DFT results

HSE06 at r2SCAN's lattice gives B on Ge's site in α-quartz GeO2 in P3121 (charge -1, C2 symmetry) a mean distance from B to 4 O neighbours (for the defect's B) of 1.477 Å.